Simulation summary

N diffusion along the (10-11)[1-210] symmetric tilt grain boundary in hcp Ru by r²SCAN (remark: this method missed its lab check) → migration activation energy Em of the N interstitial along [1-210] 0.89 eV, migration activation energy Em of the N interstitial along [10-1-2] 1.68 eV
N diffusion along the Σ3 (112)[1-10] symmetric tilt grain boundary in bcc Mo by RPBE (remark: the same calculation in r2SCAN missed its lab check) → migration activation energy Em of the N interstitial along [1-10] 1.49 eV, migration activation energy Em of the N interstitial along [11-1] 1.61 eV